DFT results

Q: What does PBE0-D3(BJ)/SMD//B3LYP-D4 give for the aqueous oxidation of the Ge-Ge bond of GeH(GeH3)(SiH3)-GeH3 (a cluster model of SiGe) by H2O2 (3 further explicit waters, etchant at 1 mol/L, one-step oxidation) (remark: this method missed its lab check; another saddle is lower in this method; ωB97M-V's barriers for Ge and SiGe are far above those from measured etch rates)?
A: The log10 of the Eyring rate per bond in s⁻¹ (25 °C, 1 mol/L of etchant) is -16.1.

Q: What does r2SCAN+rVV10//rev-vdW-DF2 give for the conversion of surface-bound Zn(C2H5)2 and WCl5 into surface-bound Zn(C2H5)2Cl and WCl4 on W(110) (remark: this method puts whole depositions too far uphill; a bond is so stretched that an adsorbate may be little more than its pieces)?
A: The reaction energy (each species adsorbed separately) is 0.99 eV.

Task: estimate the HSE06 on r2SCAN+rVV10 geometries result for wurtzite GaN with Ca on 8.33% of the cation sites and Sn on 8.33% of the cation sites (stress-free, one quasi-random Ga40Ca4Sn4N48 cell, lowest unconstrained path found for polarization reversal in 48 formula units) (remark: not checked against measurements).
Answer: switching barrier 89.7 meV per formula unit

Task: estimate the optB88-vdW//rev-vdW-DF2 result for CoI2 adsorbed on Co/Si-terminated CoSi2(110) (remark: the same calculation in rev-vdW-DF2 missed its lab check).
Answer: adsorption energy (negative if bound) -3.84 eV and formation energy (against Co(s), HI(g) and H2(g)) -2.97 eV